{"formula": "RhNiCuZn", "sg": "F-43m, cubic", "case": "(110) face, 6.1 Å thick film", "xc": "r²SCAN", "DOS near E_F (about ±0.2 eV) [states/eV per atom]": 0.784, "spin polarisation in the vicinity of the Fermi level [%]": -55.81, "maximum local spin moment [μ_B]": 0.697}
{"formula": "YSc3Pt4Ag4", "sg": "Cm, monoclinic", "xc": "HSE12+SOC", "theoretical VBM–CBM gap [eV]": 0.0}
{"formula": "ZrRuPdGa", "sg": "I-4m2, tetragonal", "case": "Vac_Ru^0, 32-atom simulation cell", "xc": "GGA-PBEsol", "DOS near E_F (about ±0.4 eV) [states/eV per atom]": 0.411}
{"formula": "YMnPdSi2", "sg": "I-4m2", "case": "(100) surface, 4.0 Å film", "xc": "r²SCAN", "E_vac − E_F [eV]": 4.2}
{"formula": "MoSSe", "sg": "Pmma, orthorhombic", "xc": "rev-vdW-DF2", "theoretical lowest direct bandgap [eV]": 1.214}
{"formula": "SrLu2O4 (strontium lutetium oxide)", "sg": "I41/amd, tetragonal", "case": "N_O, substituted fraction x = 1/16", "xc": "r²SCAN", "substitution energy [eV]": 5.5}
{"formula": "Sr3Au2Ge2", "sg": "C2/m, monoclinic", "xc": "r²SCAN", "volume per atom [Å3/atom]": 28}
{"formula": "In8P5As2Sb", "sg": "Amm2", "case": "neutral H interstitial, 32-atom cell", "xc": "r²SCAN", "theoretical widest band gap in the vicinity of the Fermi level [eV]": 0.405, "theoretical HOMO-LUMO gap [eV]": 0.000}
{"formula": "Ga3BN3P", "sg": "P3m1, trigonal", "case": "Vac_Ga^0 (site 3 of 3), 32-atom simulation cell", "xc": "HSE06", "remark": "doubtful: the moment doesn't fit the electron count, so bands are partly filled on this k-mesh", "theoretical widest band gap in the vicinity of the Fermi level [eV]": 0.710, "theoretical HOMO-LUMO gap [eV]": 0.000, "net spin magnetisation per cell [μ_B]": 1.444, "maximum local spin moment [μ_B]": 0.536}
{"formula": "MgY3Sc3Se8", "sg": "R-3m, rhombohedral", "xc": "r²SCAN", "cell length a [Å]": 7.878, "unit-cell edge length c [Å]": 19.48}
{"formula": "Zr2RuPtGe2", "sg": "Pmc21, orthorhombic", "xc": "GGA-PBEsol", "E_form [eV/atom]": -0.9}
{"formula": "FeCu4SeS3", "sg": "Cm", "xc": "MACE-MPA-0 (machine-learned potential)", "volume per atom [Å3/atom]": 18}
{"formula": "GaAl2N2As", "sg": "P3m1, trigonal", "case": "Zn_Al (site 3 of 4), substituted fraction x = 1/16", "xc": "GGA-PBEsol", "remark": "doubtful", "substitution energy [eV]": 1.0}
{"formula": "K4Au7Ge2", "sg": "R-3m", "case": "Al substituting for Ge, 1 in 4", "xc": "GGA-PBEsol", "DOS near E_F (about ±0.4 eV) [states/eV per atom]": 0.246}
{"formula": "NbFe3Ga2", "sg": "P-3m1, trigonal", "case": "(10-10) face, 7.1 Å thick film", "xc": "r²SCAN", "magnetic moment [μ_B/atom]": 1.1}
{"formula": "ordered CoZnSn0.5Si0.25Ge0.25", "sg": "Imm2, orthorhombic", "xc": "MACE-MPA-0 (machine-learned potential)", "bulk modulus B_0 [GPa]": 115}
{"formula": "ordered In0.2Ga0.4Al0.4P", "sg": "I-4m2, tetragonal", "case": "Se_P (next to 2 Ga and 2 In), dopant: Se, 10%", "xc": "r²SCAN", "theoretical widest band gap in the vicinity of the Fermi level [eV]": 1.637, "theoretical HOMO-LUMO gap [eV]": 0.000}
{"formula": "Ca2Ag4Al5", "sg": "Fmmm, orthorhombic", "case": "Sn_Al (site 3 of 3), substituted fraction x = 1/15", "xc": "GGA-PBEsol", "DOS near E_F (about ±0.4 eV) [states/eV per atom]": 0.325}
{"formula": "RbPS3", "sg": "Immm, orthorhombic", "case": "(110) face, 5.4 Å thick film", "xc": "LDA", "ionization potential (IP) [eV]": 5.3}
{"formula": "Cd5ZnS4Te2", "sg": "Pmm2", "xc": "r²SCAN", "E_form [eV/atom]": -0.7}
{"formula": "CaMg2CdTe4", "sg": "I4/mmm, tetragonal", "xc": "PET-MAD-S 1.6 (machine-learned potential)", "C44 [GPa]": 25.71, "highest phonon frequency at q = 0 for the cell used in the calculation [cm^-1]": 210.4, "Poisson's ratio (Voigt–Reuss–Hill average)": 0.248, "longitudinal acoustic velocity (polycrystalline average) [km/s]": 3.990, "shear sound speed (polycrystalline) [km/s]": 2.310, "θ_D from the mean sound velocity [K]": 249.6}
{"formula": "chalcopyrite CuGaS2", "sg": "I-42d", "xc": "MACE-MPA-0+D3(BJ) (machine-learned potential)", "E_form [eV/atom]": -0.7}
{"formula": "Pd2Ni", "sg": "C2/m, monoclinic", "xc": "MEAM (force field)", "shear modulus (VRH average) [GPa]": 58.52, "Young's modulus E in the Hill approximation [GPa]": 159.0, "Poisson's ratio (Voigt–Reuss–Hill average)": 0.358, "longitudinal acoustic velocity (polycrystalline average) [km/s]": 4.911, "shear sound speed (polycrystalline) [km/s]": 2.308, "θ_D from the mean sound velocity [K]": 323.4}
{"formula": "ordered W0.75Mo0.25", "sg": "Fm-3m, cubic", "xc": "r2SCAN+SOC", "remark": "doubtful", "DOS near E_F (about ±0.4 eV) [states/eV per atom]": 0.497}
{"formula": "IrNi3CuAl5", "sg": "P4mm, tetragonal", "case": "(110) face, 6.2 Å thick film", "xc": "HISS", "E_vac − E_F [eV]": 4.9}
{"formula": "Zr5Cu2In", "sg": "I4/mmm, tetragonal", "xc": "r²SCAN", "cell length a [Å]": 4.364, "unit-cell edge length c [Å]": 16.58, "ρ_calc [g/cm³]": 7.340, "mean nearest-neighbour distance [Å]": 2.884, "mean nearest-neighbour (NN) distance of indium for a coordination number of 12 [Å]": 3.144}
{"formula": "BiIn2Sb3Te9", "sg": "P1", "case": "neutral Te vacancy (site 7 of 9), 30-atom cell, from the pure elements", "xc": "SG4", "remark": "doubtful: it includes the strain energy of another functional's geometry", "defect formation enthalpy ΔH_f [eV]": 1.2}
{"formula": "YZrP2", "sg": "R-3m", "case": "neutral P interstitial, 28-atom cell", "xc": "r²SCAN", "DOS near E_F (about ±0.4 eV) [states/eV per atom]": 0.346}
{"formula": "MgAc2O4", "sg": "I4/mmm", "xc": "GGA-PBEsol", "CBM effective mass [m_0]": 0.48}
{"formula": "TaGaOCl4", "sg": "C2, monoclinic", "xc": "r2SCAN+rVV10", "theoretical VBM–CBM gap [eV]": 2.1}
{"formula": "NbSi", "sg": "P213", "case": "Ta substituting for Nb, 1 in 16", "xc": "vdW-DF3-opt2", "DOS near E_F (about ±0.4 eV) [states/eV per atom]": 0.510}
{"formula": "Ta6W5Ru", "sg": "Immm, orthorhombic", "case": "H_i^0, pure-element reservoirs, 24-atom supercell", "xc": "r2SCAN+SOC", "remark": "doubtful: it includes the strain energy of another functional's geometry", "defect formation enthalpy ΔH_f [eV]": 0.1}